Relaxed structures from a DFT study of the aqueous equilibrium [Au(C2H5NO2)(OH)(H2O)2]²⁺ + C2H4NO2⁻ ⇌ [Au(C2H4NO2)2]⁺ + 3 H2O; ligand, in any protonation state: glycinate

They can include metastable forms and fragments. Learned potentials proposed many of the starting structures.

A dissolved species (1 Au, 4 C, 8 H, 2 N and 4 O atoms, charge +1, singlet), relaxed in B3LYP-D4 in a continuum of water:
19
pbc="F F F"
Au 0.165 -0.151 -0.308
N -0.815 -1.063 1.238
C -0.507 -2.519 1.246
C -0.028 -2.985 -0.118
O 0.363 -2.038 -0.953
O 0.037 -4.162 -0.422
H -0.559 -0.623 2.131
H -1.82 -0.899 1.098
H -1.39 -3.089 1.56
H 0.308 -2.703 1.961
N 0.02 1.803 0.274
C 0.306 2.698 -0.879
C 1.116 1.977 -1.943
O 1.135 0.658 -1.864
O 1.684 2.565 -2.845
H 0.705 1.944 1.029
H -0.909 1.991 0.671
H 0.833 3.598 -0.537
H -0.647 2.996 -1.338

A dissolved species (1 Au, 4 C, 10 H, 2 N and 5 O atoms, charge +1, singlet), relaxed in B3LYP-D4 in a continuum of water:
22
pbc="F F F"
Au -0.697 0.859 0.518
N 0.974 -0.02 1.339
C 0.569 -0.812 2.526
C -0.744 -0.309 3.107
O -1.484 0.45 2.317
O -1.124 -0.619 4.223
H 1.429 -0.6 0.62
H 1.632 0.724 1.599
H 1.355 -0.791 3.292
H 0.406 -1.854 2.216
N 0.123 1.292 -1.318
C -0.135 0.33 -2.408
C 0.622 -0.964 -2.216
O 1.445 -1.154 -1.34
O 0.295 -1.858 -3.136
H 1.135 1.444 -1.208
H -0.28 2.199 -1.583
H -1.213 0.131 -2.481
H 0.189 0.777 -3.362
O -2.34 1.688 -0.215
H 0.811 -2.678 -3.011
H -2.97 1.762 0.52

A dissolved species (1 Au, 4 C, 8 H, 2 N and 4 O atoms, charge +1, singlet), relaxed in B3LYP-D4 in a continuum of water:
19
pbc="F F F"
Au 0 0 0
N -2.031 -0.238 -0.187
C -2.72 0.34 0.997
C -1.769 0.489 2.172
O -0.476 0.391 1.899
O -2.153 0.724 3.302
H -2.354 0.196 -1.06
H -2.211 -1.246 -0.266
H -3.082 1.346 0.74
H -3.578 -0.283 1.28
N 2.03 0.238 0.187
C 2.72 -0.34 -0.997
C 1.769 -0.49 -2.171
O 0.476 -0.391 -1.899
O 2.153 -0.726 -3.301
H 2.354 -0.196 1.06
H 2.211 1.247 0.266
H 3.083 -1.345 -0.74
H 3.578 0.284 -1.28

A dissolved species (1 Au, 4 C, 10 H, 2 N and 5 O atoms, charge +1, singlet), relaxed in B3LYP-D4 in a continuum of water:
22
pbc="F F F"
Au -0.88 0.553 -0.07
N -0.287 2.429 -0.651
C 1.065 2.715 -0.097
C 1.812 1.433 0.24
O 1.087 0.338 0.327
O 3.013 1.425 0.459
H -0.968 3.137 -0.353
H -0.272 2.44 -1.679
H 0.948 3.28 0.839
H 1.645 3.321 -0.804
N -1.387 -1.361 0.521
C -0.297 -2.283 0.883
C 0.574 -2.606 -0.309
O 0.298 -2.306 -1.453
O 1.659 -3.281 0.049
H -2.018 -1.256 1.325
H -1.955 -1.755 -0.241
H -0.733 -3.226 1.252
H 0.307 -1.851 1.691
O -2.809 0.726 -0.456
H -2.987 1.641 -0.732
H 2.186 -3.513 -0.741

A dissolved species with 12 outer waters (1 Au, 4 C, 32 H, 2 N and 16 O atoms, charge +1, singlet), relaxed in B3LYP-D4 in a continuum of water:
55
pbc="F F F"
Au 0.006 -1.24 -0.199
N -1.879 -1.297 -1.008
C -2.878 -1.454 0.068
C -2.324 -0.943 1.383
O -1.008 -0.899 1.479
O -3.023 -0.608 2.328
H -1.973 -0.359 -1.459
H -1.956 -2.039 -1.741
H -3.807 -0.926 -0.184
H -3.107 -2.522 0.205
N 1.888 -1.047 0.584
C 2.867 -1.676 -0.324
C 2.356 -1.642 -1.752
O 1.041 -1.548 -1.885
O 3.08 -1.729 -2.731
H 1.918 -1.423 1.557
H 2.042 -0.006 0.626
H 3 -2.735 -0.051
H 3.84 -1.172 -0.258
O -0.554 2.381 0.406
H -0.898 2.14 1.304
H -0.634 3.346 0.36
O 0.037 0.257 -3.801
H 0.327 -0.409 -3.146
H 0.858 0.403 -4.325
O -1.919 -1.221 -5.013
H -1.186 -0.653 -4.665
H -1.63 -1.5 -5.895
O -1.376 1.725 2.958
H -2.047 1.016 2.939
H -1.788 2.485 3.438
O 1.758 -1.744 3.32
H 1.07 -2.408 3.473
H 1.375 -0.896 3.654
O -2.06 -3.167 -3.102
H -1.99 -2.526 -3.856
H -1.257 -3.707 -3.155
O -2.399 3.903 4.267
H -2.645 3.72 5.188
H -3.211 4.251 3.864
O 2.862 2.297 3.158
H 3.713 1.898 3.396
H 2.181 1.73 3.594
O 2.159 1.721 0.54
H 2.444 1.976 1.449
H 1.213 1.987 0.484
O 0.846 0.723 4.165
H 0.711 0.785 5.123
H 0.014 1.082 3.756
O -1.767 1.382 -1.935
H -1.318 1.732 -1.132
H -1.057 1.215 -2.589
O 2.605 0.158 -4.875
H 2.676 -0.26 -5.747
H 2.803 -0.558 -4.238
